Within PBE, Li2TaNbO6 (R-3) (at 8 GPa) (remark: doubtful: the k-points may have missed a band edge, or a crossing of bands) is found to have a m_h* (harmonic average over directions) of 1.664 mₑ.
ScInGa2O6 (R3) (+1.5% biaxial strain in the (0001) plane) was studied in r2SCAN (remark: doubtful), where its m_h* (harmonic average over directions) equals 2.336 mₑ.